Within HSE06 on r²SCAN geometries, an O atom (bonded to 3 In and 1 Ga; 3.33 Å from the defect) at an O vacancy (charge 0; the missing O was bonded to 1 In and 2 Ga; nearest metals Ga at 1.7 Å, In at 2.0 Å, Ga at 2.1 Å, Ga at 3.0 Å and Zn at 3.3 Å) in amorphous InGaZnO₄ generated with a cooling rate of 270 K/ps (remark: such values missed their lab check; a learned potential made the glass) is found to have a ¹⁷O NMR quadrupolar coupling parameter C_Q of 2.65 MHz.